According to vdW-DF-cx, Ag<sub>5</sub>Cl<sub>4</sub>Br (C2/m) has a conduction-band effective mass of 0.25 m0. At the PBE level, SiSn (Fm-3m) shows an E<sub>f</sub> of 0.34 eV per atom. According to HSE06, Mg<sub>2</sub>CdZn<sub>2</sub>O<sub>5</sub> (R3m) (-3% uniaxial strain along [0001]) has a computed smallest valence-to-conduction band gap at the same k-point of 2.149 eV. At the PET-OMAD-S (machine-learned potential) level, In3Sb2As (I-4m2) shows an atomic volume of 32.4 A^3/atom. At the PBE level, Ga<sub>2</sub>NP (P3m1) shows an electronic DOS in a window of about ±0.2 eV centered on the Fermi energy of 0.083 states/eV per atom, a G<sub>VRH</sub> of 54.40 GPa, a VRH Young's modulus of 138.3 GPa, a C<sub>11</sub> of 165.1 GPa, a C<sub>12</sub> of 71.70 GPa and a C<sub>13</sub> of 50.87 GPa. At the PBE level, ScRu (Pm-3m) (on the lattice of ScPt) shows a bulk modulus K of 99 GPa. According to PBE, CaSrZr<sub>2</sub>O<sub>6</sub> (P4/mmm) has a computed band gap E<sub>g</sub> of 3.40 eV. According to HSE06, In5BN6 (P3m1) has a computed smallest valence-to-conduction band gap at the same k-point of 0.776 eV.